DFT results

## BaFe₂CmO₅ [P4/mmm, no. 123]
r2SCAN+U results
zz component of the Ba electric-field-gradient tensor in its principal axis system: 7.79 ×10²¹ V/m²
asymmetry parameter of the electric field gradient at Ba: 0.05
Ba quadrupolar coupling magnitude: 44.4 MHz
highest Ba NQR frequency: 22.2 MHz
zz component of the Fe electric-field-gradient tensor in its principal axis system: -1.27 ×10²¹ V/m²
asymmetry parameter of the electric field gradient at Fe: 0.84

## SrTi(BO₃)₂ [R-3, no. 148]
r2SCAN results
m_n* parallel to the (001) plane: 2.7 m0
effective electron mass in the c direction: 38 m0

## CsNiS [C2/m, no. 12]
r2SCAN+rVV10 results
reflectance trough wavelength: 640 nm
reflectance R(λ_dip): 12 %

## LaPt₄Zn [Cmmm, no. 65]
r2SCAN results
reflectivity for light of wavelength 450 nm: 56 %
reflectivity for light of wavelength 550 nm: 57 %
reflectivity for light of wavelength 633 nm: 57 %
reflectivity for light of wavelength 650 nm: 57 %

## CsKAu₂Se₂ [Amm2, no. 38]
r2SCAN+SOC results
r2SCAN gap with SOC: 1.94 eV

## Ni₇Ga₃ [C2/m, no. 12]
r2SCAN results
minimum nickel–gallium bond distance d_min: 2.40 Å
Ni–Ni nearest-neighbor distance: 2.50 Å

## Ba₃Fe₂PtO₉ [P6₃mc, no. 186]
r2SCAN+U shifted to the HSE06 gap results
ordinary refractive index at 589 nm: 2.45
refractive index along the c axis at 589 nm: 2.48

## Bi₃TeSe₃ [P2₁/m, no. 11]
r2SCAN+rVV10 results
V/N: 32 Å^3/atom

## Rb₆BrF₅ [C2/m, no. 12]
r2SCAN+SOC results
spin-orbit split-off energy: 0.38 eV
SOC-induced valence-band spin splitting: 0.00 meV
VB spin-splitting coefficient α: 0.00 eV Å
energy separation of the spin-split conduction bands: 0.00 meV
conduction-band spin-splitting coefficient α: 0.00 eV Å

## CsTm(SeO₃)Cl₂ [P2₁/c, no. 14]
r2SCAN shifted to the HSE06 gap results
n (λ = 589 nm, E at 26° to c): 1.67
n_b(589 nm): 1.68
refractive index at 589 nm in a direction 13° from the a axis: 1.73

## Rh₄PdPt₅ [P4/mmm, no. 123]
r2SCAN results
real part of the dielectric function at 633 nm: -27
ε″(633 nm): 25

## K₃SeBrF₆ [P4/mbm, no. 127]
r2SCAN shifted to the HSE06 gap results
zero-frequency electronic refractive index: 1.59
high-frequency relative permittivity: 2.54
n(589 nm): 1.62
double refraction at long wavelengths: 0.019
Δn at 589 nm: 0.019
Abbe number: 35

## Co₅RuAl₆ [Cmmm, no. 65]
r2SCAN results
remark: With all its spins parallel, the crystal lies 1.7 meV per spin above this order in r2SCAN, which is far less than in the model. So its spins don't follow the model, and none of these values can be relied on
MFA critical temperature T_c: 118 K
paramagnetic Curie–Weiss temperature: -65 K
width of the magnon spectrum: 198 meV
spin-wave velocity v_sw (maximum): 53 km s⁻¹

## CaRh2O4 [Pnma]
r2SCAN+SOC results
r2SCAN gap with SOC: 1.23 eV

## BaPtBi [Imma, no. 74]
r2SCAN+rVV10 results
calculated VBM–CBM gap: 0.0 eV

## Mg₅IrAg₄ [P4/mmm, no. 123]
r2SCAN results
density of states at the Fermi level with spin-orbit coupling: 0.30 per eV per atom

## NiZrTeO6 [P-31c]
r2SCAN+U shifted to the HSE06 gap results
zero-frequency electronic refractive index: 2.01
high-frequency relative permittivity: 4.05
n(589 nm): 2.05
double refraction at long wavelengths: 0.133
Δn at 589 nm: 0.140
Abbe number: 34

## Sr₂CuO₂(CO₃) [I-42m, no. 121]
r2SCAN+U results
Curie temperature T_C: 276 K
MFA critical temperature T_c: 651 K
paramagnetic Curie–Weiss temperature: -651 K
width of the magnon spectrum: 440 meV

## La₂ScAu₂ [P4/mbm, no. 127]
r2SCAN results
C11: 76.6 GPa
C12: 66.2 GPa
C13: 59.0 GPa
C33: 95.1 GPa
C44: 23.0 GPa
C66: 20.7 GPa

## Ba4Ag3Te [Pm]
r2SCAN results
Fermi-level density of states: 0.66 per eV per atom

## InAlCrF₆ [C2, no. 5]
r2SCAN+U results
E_f: -3.0 eV per atom

## ThAg₅ [F-43m, no. 216]
r2SCAN results
reflectance trough wavelength: 550 nm
reflectance R(λ_dip): 56 %

## KCaAsS₄ [P2₁/m, no. 11]
r2SCAN+rVV10 results
average electron effective mass: 0.94 m0

## BaTiO₃ (barium metatitanate) [P2₁/m, no. 11]
r2SCAN results
shear modulus: 22.9 GPa
modulus of elasticity in tension: 60.4 GPa
Poisson's ratio σ: 0.32
mass per unit volume: 4.03 g cm⁻³
bulk modulus (K): 54.3 GPa
universal elastic anisotropy (A_U): 2.1
expt.: BaTiO3 (P4mm): shear modulus 37 GPa (298 K), Young's modulus 110 GPa (298 K, poled ceramic), Poisson's ratio 0.3 (ceramic, approximate value), density 6.04 g/cm³, bulk modulus 174 GPa